Calculated properties

| Formula | Symmetry | Case | Method | Film's refractive index n at 375 nm | Film's extinction coefficient k at 375 nm |
|---|---|---|---|---|---|
| Sc3HfRh4SbTe3 | P-42m | gap: HSE06, wavelength: 375, period: 100, width: 30, height: 150 | r2SCAN with the gap of HSE06, with independent particles | 3.75 | 2.26 |